a shorted MIM capacitor with a wurtzite Al₀.₆₇Sc₀.₃₃N(0001) dielectric and W(110) electrodes (8 cation planes thick, ordered alloy with zigzag chains of the rarer cation, bcc W strained to fit the film, abrupt single-domain model, with 1/3 N added for each outermost cation at its top interface, polarized away from the top interface) was studied in PBEsol with a finer k-mesh on r²SCAN+rVV10 geometries (remark: the same calculation in HSE06 missed its lab check), where its n-type Schottky barrier with polarisation pointing away from the interface equals 0.96 eV, its electron injection barrier at the electrode to which the polarization points equals 1.20 eV, its p-type SBH (polarization away from the interface) equals 1.88 eV and its depth of the valence-band maximum below the electrode Fermi level (P toward the interface) equals 1.63 eV.
Within harmonic transition-state theory on rev-vdW-DF2, the reaction MeCpH* → (MeCp)* + H* on Hf/N-terminated HfN(100) (MeCpH: 1-methylcyclopentadiene) (remark: this method missed its lab check on barriers) is found to have a log10 of the forward rate coefficient in s⁻¹ at 200 °C of 7.8, a log10 of the forward rate coefficient in s⁻¹ at 300 °C of 8.9, a log10 of the forward rate coefficient in s⁻¹ at 400 °C of 9.6, a lg(k_rev/s⁻¹) at 300 °C, site-normalised, unit coverages of 1.2 and a log10 of the reaction probability per incident gas molecule at 300 °C of 0.0.